{"formula": "monoclinic LaMgAl3C2N2", "sg": "C2/m, No. 12", "xc": "r2SCAN meta-GGA", "calculated band-gap energy [eV]": 0.84}